According to r²SCAN, a (001) thin film of V-Rh compound VRh (roughly 13 angstroms thick, using the ordered phase's crystallographic axes) has an electron work function of 4.8 eV.
According to r²SCAN, a rhombohedral Ba-Pt-Al compound Ba2PtAl2(11-20) slab [No. 166] (4.3 Å thick layer) has an electron work function of 2.4 eV.
At the GGA-PBEsol level, the (100) surface of Mg8Pt2Bi3 [Cmmm] (13.4 Å film) shows an electron work function of 3.8 eV.
At the SCAN+rVV10 level, an orthorhombic CoPS(100) slab [No. 31] (13.4 Å thick layer) shows an electron work function of 5.1 eV.
At the optB88-vdW level, an ultrathin sheet of monoclinic NbPtS2Se2 [No. 6] (N = 3 layers) (remark: doubtful) shows an electron work function of 5.2 eV.
According to r2SCAN+SOC, a trigonal Hf2TaC2N(11-20) slab [No. 156] (6.4 Å thick layer) has an electron work function of 3.5 eV.
At the r²SCAN level, a tetragonal Ti-Rh-Pd compound Ti5RhPd4(101) slab [No. 123] (8.4 Å thick layer) shows an electron work function of 3.9 eV.
According to HSEsol, the (101) surface of tetragonal CuHfP2 (copper hafnium phosphide) [No. 129] (9.9 Å thick layer) has an electron work function of 5.1 eV.